Simulation summary

Task: estimate the r2SCAN result for Hf4Al4C7 [P-3m1].
Answer: atomic volume 12.0 Å^3/atom

Q: What does r2SCAN give for hexagonal MoNb3N4 [P-6m2]?
A: The atomic volume is 10.7 Å^3/atom.